DFT results

With r²SCAN, we obtain for Be$_2$SrNa$_2$F$_8$ [R-3m, No. 166] (+2.4% shear strain between [11-20] and [1-100]) an electron effective mass m* of 0.57 m0.